Crystal & Symmetry & Method & Remark & Result \\
\hline
Al2 Pr1 Zn2 & I4/mmm, #139 & r²SCAN & - & ε″ (interband, 3 eV) 17; ε″ (interband, 5 eV) 7.5 \\
La1 Mg1 Sn1 & I4/mmm, #139 & r²SCAN & metallic, and in good metals electrons carry most of the heat & electronic thermal conductivity from the Wiedemann–Franz law at 300 K 10 W/mK; Pugh's ductility index (B/G) 1.51; P-wave velocity V_P 4.31 km/s; sound velocity v_T (shear mode) 2.55 km/s; average acoustic velocity 2.83 km/s; characteristic Debye temperature Θ 274 K; minimum lattice thermal conductivity 0.55 W/mK \\
In4 Pd5 Sc1 & P4/mmm, #123 & r²SCAN & - & mean Sc Bader volume 10.4 Å3; mean Pd Bader volume 19.6 Å3; mean In Bader volume 16.7 Å3 \\
dicalcium aluminosilicate & P-42_1m, #113 & r²SCAN & - & ab-plane effective electron mass 0.46 m₀; electron mass parallel to the c-axis 0.52 m₀ \\
Ce1 Rb1 Se1 Te1 & R3m, #160 & r2SCAN+rVV10 & - & number of 4p electrons per rubidium atom in filled states 6.0; occupied Rb 4p band center relative to the valence band maximum -11.62 eV; number of 5d electrons per cerium atom in filled states 1.7; number of 4f electrons per cerium atom in filled states 1.2; occupied Ce 4f band center relative to the valence band maximum -0.19 eV; number of 5s electrons per tellurium atom in filled states 1.7 \\
NbPt6Zn & P4/mmm & r²SCAN & - & average QTAIM charge of Nb 1.76 e; average QTAIM charge of Pt -0.42 e; average QTAIM charge of Zn 0.76 e \\
K2Ca3Br8 & C2/m & r2SCAN+rVV10 & - & formation energy relative to the convex hull 25 meV atom⁻¹; E_coh per atom 3.77 eV per atom; theoretical density 3.00 g/cc \\
C16H12F5NO2 & P2_1, #4 & r2SCAN+rVV10 & - & valence-band separation E_v1 − E_v2 0.00 eV \\
In1 Zn1 & P6_3/mmc, #194 & r²SCAN & - & elastic stiffness C11 73.0 GPa; elastic stiffness C12 55.9 GPa; elastic stiffness C13 30.7 GPa; elastic stiffness C33 118 GPa; elastic stiffness C44 33.6 GPa \\
YNi3CuAl & P2/m & r²SCAN & - & heat of formation -0.45 eV per atom \\
B1 Ni4 Si1 & Pnma, #62 & r²SCAN & - & atomic volume 9.7 Å³/atom \\
La2ZnP4 & P-4m2 & r²SCAN & - & number of 5d electrons per lanthanum atom in filled states 2.1; number of 4f electrons per lanthanum atom in filled states 0.2; band center ε_4f − E_F of occupied La states -1.50 eV; number of 3d electrons per zinc atom in filled states 9.9; band center ε_3d − E_F of occupied Zn states -6.93 eV; number of 3p electrons per phosphorus atom in filled states 3.8 \\
La1 Pd4 Se2 & P4_2/mnm, #136 & r²SCAN & - & number of 4p electrons per selenium atom in filled states 4.3; band center ε_4p − E_F of occupied Se states -4.85 eV \\
K2 Re3 Se6 & C2/c, #15 & r²SCAN & - & r2SCAN E_g w/o SOC 1.41 eV \\
LiBa2OsO6 & Fm-3m & r²SCAN & - & average QTAIM charge of Li 0.92 e; average QTAIM charge of Ba 1.62 e; average QTAIM charge of Os 2.70 e; average QTAIM charge of O -1.14 e \\
Cu8 Ga1 Zn2 & C2/m, #12 & r²SCAN & - & heat of formation -0.08 eV per atom \\
LaRh2In & P4/mmm & r²SCAN & - & elastic stiffness C11 145 GPa; elastic stiffness C12 122 GPa; elastic stiffness C13 94.0 GPa; elastic stiffness C33 168 GPa; elastic stiffness C44 28.8 GPa; elastic stiffness C66 65.9 GPa \\
Mg3Co7B2 & R-3m & r²SCAN & - & magnetic moment 0.00 Bohr magnetons per atom \\
Ag2 Au3 Sr1 & Cmcm, #63 & r²SCAN & - & atomic volume 22.7 Å³/atom \\
Hf1 O7 Pb1 Si2 & C2, #5 & HSE06 & - & calculated VBM–CBM gap 4.94 eV \\
F6 Os1 Ra1 & R-3m, #166 & r²SCAN & - & magnetic moment 0.25 Bohr magnetons per atom \\
Eu1 Ge1 Ni1 & P2_1/c, #14 & r²SCAN & - & elastic stiffness C44 32.3 GPa; elastic stiffness C55 29.6 GPa; elastic stiffness C66 30.2 GPa; elastic stiffness C15 -9.5 GPa; elastic stiffness C25 4.9 GPa; elastic stiffness C35 -12.5 GPa \\
Ag4CdGe2S7 & Cc & GW (G0W0 from r2SCAN) & - & quasiparticle weight at the valence band maximum 0.75; QP weight at the CBM 0.79 \\
B2 Rb2 S5 & Pnma, #62 & r2SCAN+rVV10 & - & formation energy relative to the convex hull 14 meV atom⁻¹; E_coh per atom 4.21 eV per atom; theoretical density 2.44 g/cc \\